| crystal | space group | theory | result |
|---|---|---|---|
| Cu2Se | P4212, tetragonal | r2SCAN | states at the Fermi level per eV per atom of its element (Cu 3d) 0.009; states at the Fermi level per eV per atom of its element (Se 4p) 0.013 |
| MnCu2Te2 | F-43m, cubic | r2SCAN | bulk over shear modulus 2.88; longitudinal sound speed 3.74 km/s; transverse sound speed 1.82 km/s; mean sound speed 2.05 km/s; Debye temperature 218 K; minimum lattice thermal conductivity 0.53 W/(m K) |
| IrLaGe2 | Cmcm, orthorhombic | r2SCAN | resistivity times mean free path along worst axis 50.9 ×10⁻¹⁶ Ω m² |
| HoNiO3 | Pnma | r2SCAN+U | electrons per atom (filled shells, Ho 5d) 1.2; band centre from the Fermi level (filled shells, Ho 5d) -3.64 eV; electrons per atom (filled shells, Ni 3d) 8.1; band centre from the Fermi level (filled shells, Ni 3d) -3.78 eV; electrons per atom (filled shells, O 2p) 5.0; band centre from the Fermi level (filled shells, O 2p) -3.08 eV |
| ZnBe4Pt5 | P4/mmm, tetragonal | r2SCAN | colour CIELAB (L*) 81; colour CIELAB (a*) 0.00; colour CIELAB (b*) 7; colour CIELAB (C*) 7 |
| Ga2Au2ScSr | P-3m1, trigonal | r2SCAN | mean Bader basin volume (Sr) 20.1 Å³; mean Bader basin volume (Sc) 11.1 Å³; mean Bader basin volume (Au) 29.6 Å³; mean Bader basin volume (Ga) 19.7 Å³ |
| Ti6CTe | R-3m, rhombohedral | r2SCAN | states at the Fermi level per eV per atom of its element (Ti 3d) 0.80; states at the Fermi level per eV per atom of its element (C 2p) 0.033; states at the Fermi level per eV per atom of its element (Te 5s) 0.019; states at the Fermi level per eV per atom of its element (Te 5p) 0.049 |
| AuPt2La4 | I41/amd, tetragonal | r2SCAN | formation energy -0.94 eV per atom |